DFT results

We ran r2SCAN+rVV10 on Cd4(BH4)I7(11-20) (No. 156) and found that its surface energy is 0.25 J m-2.